First-principles data

* Ga2STe2 (Imm2): DFT-PBEsol volume 27.9 Å³/atom
* VNaOBr3Cl (P1): rVV10 volume 23.9 Å³/atom
* Ga2NiBa (R-3m): PET-OMat-S (machine-learned potential) volume 23.2 Å³/atom
* TiNiCuAl (P63mc): DFT (LDA) volume 12.9 Å³/atom
* AlBP2 (R3m), at 3 GPa: optB88-vdW volume 16.1 Å³/atom
* ScZn2SbO6 (R3), +2.4% uniaxial strain along [0001]: DFT-PBEsol volume 11.2 Å³/atom
* Ga2SeS (P2/m): r2SCAN+D3(BJ) volume 23.1 Å³/atom
* Ti2FeLiO6 (R3): DFT-HSE06 (remark: not the ground state) volume 10.0 Å³/atom